Q: What does SevenNet-l3i5 (machine-learned potential) give for a (10-11) slab of CuCo in R-3m (thickness t = 8.5 Å)?
A: The surface energy per unit area is 1.97 J/m2.

Q: What does PET-OMAD-S (machine-learned potential) give for a (100) slab of ordered Cd0.2Hg0.4Zn0.4Te in C2 (thickness t = 20.0 Å)?
A: The surface energy per unit area is 0.44 J/m2.

Q: What does HSE06 give for a (110) slab of Al4Fe5Si in P4/mmm (thickness t = 4.0 Å) (remark: doubtful: it includes the strain energy of another functional's geometry)?
A: The surface energy per unit area is 0.91 J/m2.

Q: What does PBEsol give for a (100) slab of InAgKCl6 in C2 (thickness t = 6.9 Å)?
A: The surface energy per unit area is 0.13 J/m2.

Task: estimate the HSE06 result for a (11-20) slab of Cd2MgSTe2 in P3m1 (thickness t = 8.8 Å).
Answer: surface energy per unit area 0.25 J/m2

Q: What does PBEsol give for a (100) slab of In3Mg2Ca3 in Immm (thickness t = 11.7 Å)?
A: The surface energy per unit area is 0.95 J/m2.

Q: What does PBEsol give for a (110) slab of NiCo2Rb2S4 in Fmmm (thickness t = 9.8 Å)?
A: The surface energy per unit area is 0.87 J/m2.

Q: What does PBEsol give for a (100) slab of Zn2SnCdTe4 in C2/m (thickness t = 13.7 Å)?
A: The surface energy per unit area is 0.30 J/m2.

Q: What does r²SCAN give for a (010) slab of Zn2Ba3P4 in C2/m (thickness t = 6.5 Å)?
A: The surface energy per unit area is 0.79 J/m2.

Q: What does HSEsol give for a (11-20) slab of Ti4SbN2S in P-6m2 (thickness t = 7.9 Å) (remark: doubtful: it includes the strain energy of another functional's geometry)?
A: The surface energy per unit area is 1.77 J/m2.

Task: estimate the EAM (force field) result for a (0001) slab of AgPd3 in P63/mmc (thickness t = 9.1 Å).
Answer: surface energy per unit area 1.35 J/m2

Task: estimate the vdW-DF2 result for a (110) slab of RhFeTi4 in P4/mmm (thickness t = 4.2 Å) (remark: doubtful: it includes the strain energy of another functional's geometry).
Answer: surface energy per unit area 1.74 J/m2